Calculated properties

TM run on Sr3SiCl2 (Immm, #71), (010)-oriented surface, 13.2 Å film finished: electron affinity χ = 1.60 eV
PET-OMat-S (machine-learned potential) run on Ru8VTa5Sc2 (I4/mmm, #139) finished: isotropic aggregate V_S = 2.533 km/s, Debye characteristic temperature from elastic data = 337.7 K